Calculated properties

[HSE06] polar orthorhombic hafnium oxide (Pca21, No. 29), carbon at the oxygen position, 3-fold Hf-coordinated O site, mean distance 2.10 Å, total magnetic moment 1 μB for q = +1 and 0 μB for q = 0, metastable configuration for q = +1: charge-state transition level (+/0) referenced to the VBM = 3.04 eV, charge-state transition level (+/0) under the CBM = 3.05 eV
[harmonic transition-state theory on rev-vdW-DF2] cleavage of H from cyclo[CCHCHCHCH]*, yielding cyclo[CCCHCHCH]* and H*, on the (101) facet of Al/Cu-terminated θ-CuAl2 (remark: this method missed its lab check on barriers): log10 of the forward rate constant in s⁻¹ at 200 °C = 0.0, log10 of the forward rate constant in s⁻¹ at 300 °C = 2.3, log10 of the forward rate constant in s⁻¹ at 400 °C = 4.0, base-10 logarithm of the per-site reverse rate constant in s⁻¹ at 300 °C and unit coverages = 3.8
[r2SCAN+rVV10] initially clean GaAs(110) after adsorption of 4.4 H atoms per nm², in-plane supercell area: 1.35 nm2 (remark: this method missed its lab check on level shifts): energy of the highest occupied electronic state in the slab's upper half, with the vacuum level at zero = -5.04 eV, E_LUMO − E_vac for the upper half of the slab = -3.62 eV
[PBEsol + non-self-consistent spin-orbit coupling on rescaled r2SCAN geometries] Au (Fm-3m), free-standing 0.71 nm thick (111) film, 3 atomic layers, with 6.8 F atoms/nm² adsorbed in an ordered layer on the top face, 300 K, current along [1-21] (remark: not checked against measurements): ballistic conductance divided by width (G_b/W) = 6.77 G₀/nm, ballistic conductance per unit cross-sectional area = 0.742 ×10¹⁵ S/m², ballistic conductance per unit area relative to bulk = 0.840, electrical conductivity normalized to the bulk value for the same constant relaxation time = 0.684, ballistic conductance relative to the clean film along the same crystal direction = 0.807
[r2SCAN] diffusion of the interstitial O along the Σ9 (221)[1-10] symmetric tilt grain boundary in CsCl-type RuAl (remark: not checked against measurements): diffusion barrier along [1-10] = 1.90 eV, diffusion barrier along [11-4] = 2.43 eV, migration barrier along the easiest direction, referenced to bulk = 0.30 eV, migration barrier in the easiest direction minus the bulk's, plus the segregation energy = -0.99 eV
[harmonic transition-state theory on RPBE//rev-vdW-DF2] reaction Rh(C2H4)2(Cp)* → Rh(C2H4)(Cp)* + C2H4* on Rh(111) precovered with 5.1 O per nm², periodic surface cell of 1.57 square nanometres (remark: only an estimate, as no saddle converged; may be too fast, as any rise to the separated fragments isn't counted): log10 of the forward rate constant in s⁻¹ at 200 °C = -4.1, log10 of the forward rate constant in s⁻¹ at 300 °C = -0.8, log10 of the forward rate constant in s⁻¹ at 400 °C = 1.5
[HSE06] α-quartz SiO2 (P3221), S on O's site next to a vacancy of O, charge -1, spin 1/2, about C1 symmetry, nucleus: Si with 3 O at 1.62 to 1.63 Å and 1 S at 2.07 Å, 3.59 Å from the atom with the most spin (remark: a lower, rearranged state exists; the isotropic part lacks core polarization): weakest principal silicon-29 hyperfine coupling = -20.8 MHz, ²⁹Si hyperfine parameter A_2 (principal values ordered by magnitude) = -21.3 MHz, ²⁹Si A-tensor eigenvalue of greatest magnitude = -25.1 MHz
[PBEsol ΔSCF on r2SCAN geometries] 4H-silicon carbide (P63mc, No. 186), silicon–fluorine defect pair (Si(C)–F(C)), 4H polytype, charge +1, on the C site with 4 Si at 1.89 Å, atom: F with 2 Si at 1.79 to 1.80 Å, part of the defect (remark: such values missed their lab check, which had only other elements): F 1s binding energy minus that of fluorine substituting for carbon in charge state +1 = 0.03 eV
[HISS] Si dangling bond (backed by two Si and one O) with added F near the interface of Al-doped HfO2/SiO2 on Si(001), 0.6 Å into the silicon from its upper (001) interface with SiO2 (interface 1) (remark: one site in one model; the site was built around H, so may be tight; a lower structure may be missing; not checked against measurements): energy gain on capture of a free F atom (positive if bound) without change of the charge state 0 = 6.28 eV, BE relative to gas-phase atomic F (E_F − E_V = 0 in Si, positive = favorable binding) = 5.86 eV, E_b vs. free F atom (E_F at Si midgap, positive if bound) = 6.28 eV, E_b vs. free F atom (E_F = E_C of Si, positive if bound) = 6.28 eV
[ωB97X-D3(BJ)] gaseous WOCl4(py)⁺, doublet, cation of: tetrachlorooxo(pyridine)tungsten: W Hirshfeld charge = 0.68 e, O Hirshfeld charge = -0.20 e, algebraically smallest Hirshfeld charge of an individual chlorine atom = 0.00 e, maximum Cl partial atomic charge (Hirshfeld) = 0.05 e, Hirshfeld charge on the pyridine ligand = 0.42 e, Hirshfeld spin density on W = 0.01
[r2SCAN+rVV10] a shorted capacitor of polar (Pca21) Hf0.5Zr0.5O2 (111) between Ru(0001) electrodes, 6 cation planes thick, ordered alloy, hcp Ru strained to fit the film, abrupt single-domain model, polarization counted from cubic fluorite, with Mg in place of all the outermost cations and 1 O removed for each outermost cation at its top interface, polarized toward the top interface, planes counted from the interface that the polarization points away from (remark: not checked against measurements): avg. cation Bader charge, cation plane no. 1 = 2.58 e, avg. cation Bader charge, cation plane no. 2 = 2.68 e, avg. cation Bader charge, cation plane no. 3 = 2.68 e, avg. cation Bader charge, cation plane no. 4 = 2.67 e, avg. cation Bader charge, cation plane no. 5 = 2.65 e, avg. cation Bader charge, cation plane no. 6 = 1.70 e
[r2SCAN on r2SCAN+rVV10 geometries] GeS2 with an amorphous structure, one Kr atom, deepest energy well in a single cell, centered 3.35 Å from the closest atom of the undisturbed matrix, with a closest contact of 3.43 Å between Kr and S (remark: not checked against measurements; a learned potential made the glass): solution energy E_sol (gas-phase reference, negative = bound) = 0.05 eV
[harmonic transition-state theory on RPBE//rev-vdW-DF2] the reaction Ni(CH2CHCH2)2* → Ni(CH2CHCH2)(CH2CCH2)* + H* on Si-terminated NiSi2(111) precovered with 7.8 Cl per nm², 1.15 nm² cell (remark: the surface itself rearranges; the layer rearranges into a higher form than its reference, and a lower one may exist; may be too fast, as any rise to the separated fragments isn't counted): log10(s_r) at 300 °C, with s_r the reactive sticking coefficient without blocking by the layer = -39.3
[rev-vdW-DF2//r2SCAN+rVV10] anatase TiO2(101), fluorinated (5.2 terminal + 5.2 bridging F nm⁻²), with 5.2 O nm⁻² each exchanged for 2 F, removal of one surface atom as TiF4(g), in-plane supercell area: 1.16 nm2 (remark: not checked against measurements; a rebuilt layer, which a real surface needn't reach; an upper bound): lowest removal energy found among the sites, with any ligands supplied by the surface = 3.30 eV
[PBE0-D3(BJ)/SMD//B3LYP-D4] Sn–N bond cleavage in Sn(OH)3-NHSn(OH)3 (a cluster model of an oxidized tin nitride surface) by HF in aqueous solution, 3 extra explicit H2O, [etchant] = 1 M, incoming ligand coordinates to the metal first (remark: this method missed its lab check; the change with temperature is unreliable; the metal has fewer neighbors than in many solids, so may react far more easily than its film; the metal may hold too few waters; ωB97M-V's barriers on metals are below measured ones; forms with a further bridge, which can be much lower, were left out): decadic logarithm of the Eyring–Polanyi rate per bond in s⁻¹ at 80 °C with etchant at 1 mol dm⁻³ = 2.7
[PBEsol on r2SCAN geometries] an extra In atom in amorphous Al2O3, charge +1, mean over cells (remark: not checked against measurements; a learned potential made the glass; a lower path may be missing): E_m (10 Å, from lowest-energy site) = 3.39 eV
[LAK on r2SCAN geometries] Cl-substituted cubic ZnS (F-43m) ([Cl] = 1.6×10²¹ cm⁻³, 6.25% of S sites), periodic dopants in the neutral charge state, lattice vectors of the r2SCAN-relaxed undoped host, spin-orbit effects omitted (remark: the same calculation in HSE06 missed its lab check): shift of the absorption onset to higher energy on filling the rigid bands of the undoped host with as many electrons = 1.226 eV, optical effective mass of the undoped host in the rigid-band approximation at the same electron concentration = 0.516 m_e, unscreened plasma energy of the undoped host in the rigid-band approximation at the same electron concentration = 2.07 eV
[harmonic transition-state theory on rev-vdW-DF2] SiH3Cl(a) → SiH2Cl(a) + H(a) on Si-terminated Mo3Si(110) predosed to a coverage of 8.9 Cl atoms/nm², periodic surface cell of 1.35 square nanometres (remark: this method missed its lab check on clean surfaces' barriers; the saddle has no imaginary mode on a rigid slab; the layer rearranges into a higher form than its reference, and a lower one may exist; DFT didn't follow the whole path): log10 of the forward rate constant in s⁻¹ at 200 °C = -1.3, log10 of the forward rate constant in s⁻¹ at 300 °C = 0.7, log10 of the forward rate constant in s⁻¹ at 400 °C = 2.1, base-10 logarithm of the per-site reverse rate constant in s⁻¹ at 300 °C and unit coverages = 8.9, log10(s_r) at 300 °C, with s_r the reactive sticking coefficient without blocking by the layer = -12.3
[a collision-limit estimate on CCSD(T)//PBE0-D3(BJ)] gas-phase reaction VBr3 → VBr2 + Br (remark: not checked against measurements; the program warned about an electronic state): common logarithm of an upper bound on the high-pressure-limit rate constant in s⁻¹ at 200 °C = -14.8, common logarithm of an upper bound on the high-pressure-limit rate constant in s⁻¹ at 300 °C = -9.5, common logarithm of an upper bound on the high-pressure-limit rate constant in s⁻¹ at 400 °C = -5.7
[r2SCAN] glassy Ga2O3, O atom (neighbours Ga at 1.80 Å (which has 3 O), Ga at 1.83 Å (4 O), Ga at 2.17 Å (5 O); 2.6 Å from the defect) at an O vacancy holding two H (charge 0; as two H on metals; the missing O was bonded to 3 Ga; nearest metals Ga at 1.8 Å, Ga at 1.9 Å, Ga at 2.0 Å, Ga at 2.8 Å and Ga at 3.2 Å) (remark: such values missed their lab check; a learned potential made the glass): nuclear quadrupole coupling constant C_Q of ¹⁷O = 5.81 MHz, EFG asymmetry parameter η = 0.27
[RPBE on r2SCAN geometries] ScAl (Pm-3m, No. 221), rhenium at the scandium position, element-rich limits at μ_i = μ_i(pure element) or where a vacancy formation energy reaches zero, other compounds neglected (remark: not checked against measurements): solution energy of Re under Sc-rich conditions, relative to bulk Re = 1.63 eV, solution energy of Re under Al-rich conditions, relative to bulk Re = 0.77 eV
[r2SCAN] monoclinic HfO2 (P21/c) alloyed with Al and Mo at 6.25% and 3.12% of the metal sites, respectively, fully relaxed, single Hf29Al2MoO64 SQS: mean strain-clamped static permittivity, electronic plus ionic = 18.4, smallest principal value of ε_r^S (static) = 15.1, intermediate principal component of the static permittivity tensor (clamped) = 19.0, largest principal static ε_r at constant strain = 21.2
[HSE06] O vacancy near the interface of SiO2 on Si0.75Ge0.25(001) at its own lattice constant, at a depth of 3.1 Å in amorphous SiO2 from interface 1, 2-fold coordinated by Si (remark: one site in one model; not converged with the cell's size; this method missed its lab check): defect effective U parameter centered on charge state +1 = -1.95 eV
[r2SCAN] quartz-type germanium dioxide, platinum at the germanium position: Bader charge of the Pt atom in charge state +3 = 1.60 e, Bader charge of the Pt atom in charge state 0 = 1.48 e, Bader charge of the Pt atom in charge state -1 = 1.19 e, Bader charge of the Pt atom in charge state -2 = 0.89 e, Bader charge of the Pt atom in charge state -3 = 0.90 e